We ran r2SCAN+rVV10 on HCOOH adsorbed on Mo(110) (clean surface) (in-plane cell area 1.12 nm²) and found that its closest C···Mo contact, C of the molecule to Mo of the surface is 2.20 Å, its closest O···Mo contact, O of the molecule to Mo of the surface is 2.13 Å, its percentage elongation of the most stretched C-O bond of the adsorbate is 18 % and its adsorbate net charge from Bader analysis is -1.03 e.